Calculated properties

crystal & symmetry & theory & remark & effective mass of electrons [mₑ] \\
\hline
Mg6SiO8 & Fm-3m & mBJ & - & 0.45 \\
HgCd₃STe₃ & Amm2, #38 & HSE06 & - & 0.07 \\
Ag₂Bi₂O₂SSe & P4mm, #99 & vdW-DF2 & - & 0.18 \\
LiNbRhTl & F4̄3m, #216 & mBJ & - & 0.31 \\
NaBaAs & F4̄3m, #216 & PBEsol & - & 0.20 \\
Rb₂SnCd₂Te₄ & C2/m, #12 & MS0 & doubtful & 0.35 \\
Cs₂SbOF₅ & I4mm, #107 & PBEsol & - & 0.81 \\
Zn₅S₃Te₂ & I4̄m2, #119 & PBEsol & - & 0.12 \\
MgCd₂ZnS₄ & Pm, #6 & LDA & - & 0.16 \\
KBa₂ReO₆ & Fm3̄m, #225 & LDA & - & 0.81 \\
KAlC₂O₆ & R3̄, #148 & PBEsol & - & 1.30 \\
LaBiO₄ & C2/c, #15 & r2SCAN & - & 0.42 \\